formula & system & method & remark & result \\
\hline
amorphous phase of Si$_{2}$N$_{2}$O & reaction Si-O + HF → Si-F + H-O of one molecule with one Si-O bond, at one 1.64 Å bond picked as typical, with the attacked Si bonded to 1 O and 3 N, and the leaving O to 2 Si at an angle of 122° to the bond & PBE0-D3(BJ) on r²SCAN+rVV10 geometries & barely checked against measurements; a learned potential made the glass; other bonds change too; probably about 0.2 eV too low, to judge by coupled cluster on molecules; the highest of 2 saddles; the attacked bond doesn't fully break; a higher saddle may lie on the way & ΔE‡ (relative to the separated gas molecule and glass) 1.71 eV; E$_{a}$ (from the molecule's lowest state next to the bond) 1.62 eV \\
a-HfO$_{2}$ with an OH site density of 6.7 sites/nm² & reaction O-H* + Hf(OtBu)4 → O-Hf(OtBu)3* + tBuOH (Hf(OtBu)4 = tetrakis(tert-butoxo)hafnium) at a full inhibitor layer of acetic acid (bound by AcOH + OH* → C2H3O2* + H2O; 6.7 per nm²), less one molecule per cell,, 1.19 nm² cell & r²SCAN+rVV10 & not checked against measurements; a higher saddle may lie on the way; a surface atom is drawn up, over an unknown barrier; an unconfirmed saddle; one patch of a glass that a learned potential made & ΔE‡ relative to the separated reactants 0.03 eV; change in transition-state energy on inhibition, inhibited minus uninhibited, most favourable site on each surface 2.11 eV \\
a-SiO$_{2}$ with an OH site density of 4.1 sites/nm² & reaction O-H* + HfCp2Cl2 → O-Hf(C5H5)2Cl* + HCl (HfCp2Cl2 = dichlorobis(cyclopentadienyl)hafnium) at a full inhibitor layer of acetic acid (bound by AcOH + OH* → C2H3O2* + H2O; 3.4 per nm²), 1.45 nm² cell & optB88-vdW//r²SCAN+rVV10 & not checked against measurements; a spectator ligand has slipped on or left its metal; an unconfirmed saddle; one patch of a glass that a learned potential made; the slab has a lower form & ΔE‡ relative to the separated reactants 1.53 eV; activation energy from the adsorbed state 2.69 eV; change in transition-state energy on inhibition, inhibited minus uninhibited, most favourable site on each surface 2.06 eV \\
a-Al$_{2}$O$_{3}$ with an OH site density of 7.2 sites/nm² & reaction O-[C2H5]* + MoO2Cl2 → O-MoO2Cl* + [C2H5]Cl at a full inhibitor layer of iodoethane (bound by EtI + H* → C2H5* + HI; 4.5 per nm²), 1.11 nm² cell & HSE06-D3(BJ)//r²SCAN+rVV10 & not checked against measurements; from a constrained structure, not a true saddle; one patch of a glass that a learned potential made; the slab has a lower form & ΔE‡ relative to the separated reactants 0.70 eV; activation energy from the adsorbed state 1.76 eV \\
TiN(100) (clean surface) & reaction [C2H5S]* + Ru(tmm)(CO)3 → [C2H5S]Ru(tmm)(CO)2* + CO (Ru(tmm)(CO)3 = tricarbonyl(trimethylenemethane)ruthenium) at a full inhibitor layer of ethanethiol (bound by EtSH → C2H5S* + ½ H2; 5.0 per nm²), 1.78 nm² cell & optB88-vdW//r²SCAN+rVV10 & not checked against measurements; an unconfirmed saddle; other bonds change too & ΔE‡ relative to the separated reactants 1.52 eV \\
amorphous SiOCN (hydrogen content 11 at.%, cell composition Si$_{40}$O$_{40}$N$_{18}$C$_{10}$H$_{14}$) & reaction Si-N + H2O → Si-OH + H-N of one molecule with one Si-N bond, at one 1.73 Å bond picked for a low transition state, with the attacked Si bonded to 2 O, 1 N and 1 C, and the leaving N to 3 Si at angles of 107° and 135° to the bond & rev-vdW-DF2 on r²SCAN+rVV10 geometries & barely checked against measurements; the glass is a bond-switching model; probably about 0.2 eV too low, to judge by coupled cluster on molecules; the attacked bond doesn't fully break & ΔE‡ (relative to the separated gas molecule and glass) 0.46 eV; E$_{a}$ (from the molecule's lowest state next to the bond) 0.89 eV \\
amorphous Si3N4 with 4.3 NH2 and 4.3 NH per nm² & reaction Ru(tmm)(CO)3 → Ru(tmm)(CO)2* + CO (Ru(tmm)(CO)3 = tricarbonyl(trimethylenemethane)ruthenium) at a full inhibitor layer of benzotriazole (bound by benzotriazole + NH2* → C6H4N3* + NH3; 3.4 per nm²), less one molecule per cell,, 1.16 nm² cell & HSE06-D3(BJ)//r²SCAN+rVV10 & not checked against measurements; an unconfirmed saddle; its edge-sharing tetrahedra may be unusually reactive; one patch of a glass that a learned potential made; the slab has a lower form & ΔE‡ relative to the separated reactants 1.23 eV; activation energy from the adsorbed state 1.98 eV; change in transition-state energy on inhibition, inhibited minus uninhibited, most favourable site on each surface 0.39 eV \\
bare W(110) & reaction Si(nPr)(OMe)3 → C6H15O3Si* + H* (by C-H scission; Si(nPr)(OMe)3 = trimethoxy(propyl)silane), 1.13 nm² cell & rev-vdW-DF2//r²SCAN+rVV10 & r2SCAN+rVV10 missed its lab check on barriers & ΔE‡ relative to the separated reactants -1.54 eV \\
bare Ru(0001) surface & reaction [C5H14NSi]* + Hf(OiPr)4 → OiPr* + [C5H14NSi]Hf(OiPr)3* (Hf(OiPr)4 = tetraisopropoxohafnium) at a full inhibitor layer of (dimethylamino)trimethylsilane (bound by SiMe3(NMe2) → SiC5H14N* + ½ H2; 1.9 per nm²), 1.57 nm² cell & optB88-vdW//r²SCAN+rVV10 & not checked against measurements; an unconfirmed saddle & ΔE‡ relative to the separated reactants 1.14 eV; activation energy from the adsorbed state 1.91 eV \\
bare Pt(111) surface & reaction Hf(NMe2)4 → C8H23HfN4* + H* (by C-H scission; Hf(NMe2)4 = tetrakis(dimethylamido)hafnium) at a full inhibitor layer of aniline (bound by aniline → aniline*; 1.8 per nm²), 1.67 nm² cell & optB88-vdW//r²SCAN+rVV10 & not checked against measurements & ΔE‡ relative to the separated reactants -0.26 eV; activation energy from the adsorbed state 1.04 eV; change in transition-state energy on inhibition, inhibited minus uninhibited, most favourable site on each surface 2.66 eV; ΔE, separated reactants → adsorbed products -0.84 eV \\
bare Cu(111) surface & reaction Hf(NMe2)4 → Hf(NMe2)3* + NMe2* (Hf(NMe2)4 = tetrakis(dimethylamido)hafnium) at a full inhibitor layer of benzotriazole (bound by benzotriazole → C6H4N3* + ½ H2; 4.7 per nm²), 1.48 nm² cell & optB88-vdW//r²SCAN+rVV10 & not checked against measurements; a surface atom is drawn up, over an unknown barrier; from a constrained structure, not a true saddle & ΔE‡ relative to the separated reactants 2.62 eV; activation energy from the adsorbed state 3.49 eV \\
Si$_{28}$B$_{6}$P$_{4}$O$_{75}$ glass (a borophosphosilicate with Si, B and P in the atomic proportions 14:3:2) & reaction Si-O + H2 → Si-H + H-O of one molecule with one Si-O bond, at one 1.61 Å bond picked as typical, with the attacked Si bonded to 4 O, and the leaving O to 2 Si at an angle of 137° to the bond & PBE0-D3(BJ) on r²SCAN+rVV10 geometries & barely checked against measurements; the glass is a bond-switching model; probably about 0.2 eV too low, to judge by coupled cluster on molecules & ΔE‡ (relative to the separated gas molecule and glass) 2.62 eV; E$_{a}$ (from the molecule's lowest state next to the bond) 2.63 eV \\
amorphous Sc2O3 & reaction Sc-O + H2O → Sc-OH + H-O of one molecule with one Sc-O bond, lowest found in a search over such bonds & rev-vdW-DF2 on r²SCAN+rVV10 geometries & barely checked against measurements; a learned potential made the glass; probably about 0.2 eV too low, to judge by coupled cluster on molecules; the search is unsure in glasses with a metal; the molecule may have easier ways to react; the attacked bond doesn't fully break & ΔE‡ (relative to the separated gas molecule and glass) 0.04 eV \\
amorphous phase of Y$_{2}$Si$_{2}$O$_{7}$ & reaction Si-O + H2O → Si-OH + H-O of one molecule with one Si-O bond, lowest found in a search over such bonds & PBE0-D3(BJ) on r²SCAN+rVV10 geometries & barely checked against measurements; a learned potential made the glass; probably about 0.2 eV too low, to judge by coupled cluster on molecules; the search is unsure in glasses with a metal; the molecule may have easier ways to react; the attacked bond doesn't fully break; includes a lasting rearrangement of the glass; a higher saddle may lie on the way & ΔE‡ (relative to the separated gas molecule and glass) -0.10 eV \\
bare Mo(110) & reaction MoO2Cl2 → MoO2Cl* + Cl* at a full inhibitor layer of hexafluoroacetylacetone (enol) (bound by Hhfac → C5HO2F6* + ½ H2; 2.6 per nm²), less one molecule per cell,, 1.54 nm² cell & optB88-vdW//r²SCAN+rVV10 & not checked against measurements & ΔE‡ relative to the separated reactants -3.26 eV; activation energy from the adsorbed state 0.11 eV; ΔE, separated reactants → adsorbed products -3.42 eV \\
bare Co(0001) surface & reaction MoO2Cl2 → MoO2Cl* + Cl* at a full inhibitor layer of acetylacetone (enol) (bound by Hacac → C5H7O2* + ½ H2; 2.7 per nm²), 1.47 nm² cell & optB88-vdW//r²SCAN+rVV10 & not checked against measurements; the top may be a constrained point on the way into the layer & ΔE‡ relative to the separated reactants -0.14 eV \\